{"compound": "amorphous SiO2 with a free OH density of 1.4 nm⁻²", "system": "etch step (*O)3SiF + HF(g) + HF(g) → (*O)2SiF2 + *OH + HF(g) (HF breaking the Si-O back bond, with a second HF as the proton's relay), Si center, neighbors before reaction F (1.58 Å), O (1.63 Å), O (1.63 Å) and O (1.65 Å), scission of the 1.65 Å bond, 1.45 nm² cell", "method": "HSE06-D3(BJ)//r²SCAN+rVV10 with a ωB97M-V cluster correction", "remark": "not checked against measurements; one patch of a glass that a learned potential made; one site of one small amorphous model; other bonds change too; the surface is metastable, as it has a lower form", "reaction energy (from the separated reactants to the separated products) [eV]": -2.03, "reaction energy (from the separated reactants to the adsorbed products, before desorption) [eV]": -2.49, "desorption energy of the gaseous product [eV]": 0.47}
{"compound": "conversion of adsorbed H2O and adsorbed iodine into adsorbed HI and adsorbed OH on Ru(0001)", "method": "RPBE//rev-vdW-DF2", "remark": "not checked against measurements", "reaction energy (each species adsorbed separately) [eV]": 1.96}
{"compound": "the reaction Ir(acac)3* + H* → Ir(acac)2* + Hacac* on Si-terminated IrSi(011) (axes b < a < c)", "system": "Hacac: acetylacetone (enol), acac: acetylacetonate", "method": "rev-vdW-DF2", "remark": "this method puts whole depositions too far uphill", "reaction energy (each species adsorbed separately) [eV]": -2.87}
{"compound": "reaction Co(acac)2* → Co(acac)* + acac* on Si-terminated CoSi2(111)", "system": "acac: acetylacetonate", "method": "optB88-vdW//rev-vdW-DF2", "remark": "this method puts whole depositions too far uphill", "reaction energy (each species adsorbed separately) [eV]": -0.80}
{"compound": "elementary step BBB* + * → B2* + B* on Al3Ta(110) with Al termination", "method": "optB88-vdW//rev-vdW-DF2", "remark": "not checked against measurements", "reaction energy (each species adsorbed separately) [eV]": 0.99}
{"compound": "the reaction C2H2* → 2 CH* on Si-terminated tetragonal MoSi2(112)", "method": "RPBE//rev-vdW-DF2", "remark": "not checked against measurements; the surface itself rearranges", "reaction energy (each species adsorbed separately) [eV]": -0.54}
{"compound": "detachment of CH3C(O)CC(CH3)O from the Ir adatom of Ir(CH3C(O)CC(CH3)O)* on Ir(111), with CH3C(O)CC(CH3)O remaining on the surface", "method": "rev-vdW-DF2", "remark": "this method puts whole depositions too far uphill", "reaction energy (each species adsorbed separately) [eV]": 0.32}
{"compound": "reaction Pt(CH3)* + H* → Pt* + CH4* on Pt(111)", "method": "rev-vdW-DF2", "remark": "this method puts whole depositions too far uphill", "reaction energy (each species adsorbed separately) [eV]": 0.35}
{"compound": "conversion of adsorbed MoO(OH)Br2 and adsorbed hydrogen into adsorbed MoOBr2 and adsorbed H2O on Mo(321)", "method": "optB88-vdW//rev-vdW-DF2", "remark": "this method puts whole depositions too far uphill; a pose with a barely broken bond is lower", "reaction energy (each species adsorbed separately) [eV]": 1.23}
{"compound": "fluorinated (-111) facet of m-HfO2 carrying 18.3 F per square nanometre", "system": "ligand transfer F* + Ga(NMe2)3 → NMe2* + GaF(NMe2)2, which hands NMe2 to a top Hf atom (originally bonded to 5 F and 3 O), surface unit cell of 1.31 nm²", "method": "ωB97M-V//r²SCAN+rVV10", "remark": "not checked against measurements; the starting site has a lower form; the surface is metastable, as it has a lower form", "reaction energy (from the separated reactants to the separated products, in the surface's lowest form found) [eV]": 0.37}
{"compound": "CH3NH(ads) → CH3N(ads) + H(ads) on C54-TiSi2(131) (Si/Ti termination, a < b < c)", "method": "optB88-vdW//rev-vdW-DF2", "remark": "not checked against measurements", "reaction energy (each species adsorbed separately) [eV]": -0.42}
{"compound": "Al(CH3) + H → Al + CH4 (all species adsorbed on Cu(111))", "method": "r²SCAN+rVV10//rev-vdW-DF2", "remark": "this method puts whole depositions too far uphill", "reaction energy (each species adsorbed separately) [eV]": 0.66}
{"compound": "reaction Al(CH3CH(CH2)CH3)2(iPr-amd)* → Al(CH3CH(CH2)CH3)2* + iPr-amd* on Al-terminated θ-CuAl2(001)", "system": "iPr-amd: N,N'-diisopropylacetamidinate", "method": "rev-vdW-DF2", "remark": "this method puts whole depositions too far uphill", "reaction energy (each species adsorbed separately) [eV]": -0.32}
{"compound": "the reaction Pt(CH3)3(Cp)* + H* → Pt(CH3)3* + CpH* on Si-terminated PtSi(011) (axes b < a < c)", "method": "rev-vdW-DF2", "remark": "this method puts whole depositions too far uphill", "reaction energy (each species adsorbed separately) [eV]": -2.29}
{"compound": "the reaction SiBr2N(CH3)2* → N(CH3)2* + SiBr2* on Si-terminated NbSi2(10-12)", "method": "RPBE//rev-vdW-DF2", "remark": "not checked against measurements", "reaction energy (each species adsorbed separately) [eV]": 0.16}
{"compound": "clean tungsten (110) surface", "system": "reaction Si(nPr)Cl3 → SiC3H7* + Cl* + Cl* + Cl* (Si(nPr)Cl3 = trichloro(propyl)silane), 1.13 nm² surface unit cell", "method": "optB88-vdW//r²SCAN+rVV10", "remark": "not checked against measurements", "reaction energy (from the separated reactants to the adsorbed products, with the surface annealed) [eV]": -4.90}
{"compound": "a-Al2O3 with an OH site density of 7.2 sites/nm²", "system": "reaction Mo(CO)6 → Mo(CO)5* + CO at a full inhibitor layer of methanesulfonic acid (bound by MeSO3H + OH* → CH3SO3* + H2O; 3.6 per nm²), less one molecule per cell,, 1.11 nm² surface unit cell", "method": "optB88-vdW//r²SCAN+rVV10", "remark": "not checked against measurements; one patch of a glass that a learned potential made; the slab has a lower form", "reaction energy (from the separated reactants to the adsorbed products) [eV]": 0.94, "reaction energy (from the separated reactants to the separated products) [eV]": 1.12}
{"compound": "the reaction CH2CHCH2* → CH2CHCH* + H* on Ni-terminated δ-Ni2Si(100) (axes b < a < c)", "method": "optB88-vdW//rev-vdW-DF2", "remark": "not checked against measurements", "reaction energy (each species adsorbed separately) [eV]": 0.70}
{"compound": "reaction Mo(C6H6)2* → Mo(cyclo[CCHCHCHCHCH])(C6H6)* + H* on Si-terminated Mo3Si(110)", "method": "RPBE//rev-vdW-DF2", "remark": "this method puts whole depositions too far uphill", "reaction energy (each species adsorbed separately) [eV]": -0.58}
{"compound": "amorphous Si3N4 with 4.3×10¹⁴ cm⁻² NH2 and 4.3×10¹⁴ cm⁻² NH", "system": "reaction [CH2O3S]H* + RuO4 → [CH2O3S]ORuO2(OH)* at a full inhibitor layer of methanesulfonic acid (bound by MeSO3H + NH2* → CH3SO3* + NH3; 3.4 per nm²), 1.16 nm² surface unit cell", "method": "HSE06-D3(BJ)//r²SCAN+rVV10", "remark": "not checked against measurements; its edge-sharing tetrahedra may be unusually reactive; one patch of a glass that a learned potential made; the slab has a lower form", "reaction energy (from the separated reactants to the adsorbed products) [eV]": -1.67}
{"compound": "amorphous WO3 with 4.1 × 10¹⁴ OH/cm² (model of W native oxide)", "system": "reaction C4H9S* + H2O → BuSH + OH* at a full inhibitor layer of butanethiol (bound by BuSH + OH* → C4H9S* + H2O; 4.1 per nm²), 1.46 nm² surface unit cell", "method": "rev-vdW-DF2//r²SCAN+rVV10", "remark": "r2SCAN+rVV10 missed its lab check on layers' densities and losses; one patch of a glass that a learned potential made", "reaction energy (from the separated reactants to the adsorbed products) [eV]": -0.59, "reaction energy (from the separated reactants to the separated products) [eV]": 0.00, "desorption energy of the gaseous product [eV]": 0.59}
{"compound": "CH2* → CH* + H* on the Mo/N-terminated β-Mo2N(001) surface", "method": "rev-vdW-DF2", "remark": "not checked against measurements", "reaction energy (each species adsorbed separately) [eV]": -0.59}
{"compound": "reaction Al(N(CH3)2)(Cp)* → Al(Cp)* + N(CH3)2* on Al-terminated Al3Ti(110)", "method": "r²SCAN+rVV10//rev-vdW-DF2", "remark": "this method puts whole depositions too far uphill", "reaction energy (each species adsorbed separately) [eV]": 0.15}
{"compound": "bond scission of adsorbed CH2CHCHCHO that gives CH2CHCHCO* and H* on rhodium (211)", "method": "rev-vdW-DF2", "remark": "not checked against measurements", "reaction energy (each species adsorbed separately) [eV]": 0.14}